zinc-blende boron nitride, silicon on the boron site adjacent to silicon on the boron site, charge +1, spin 1/2, about C2v symmetry, nucleus: B with 4 N at 1.53 to 1.58 Å, 2.55 Å from the atom with the most spin, mean of 2 alike
functional: r2SCAN on HSE06 geometries
nuclear quadrupole coupling constant of ¹¹B: -0.53 MHz
Voronoi spin population of the atom: 0.034 electrons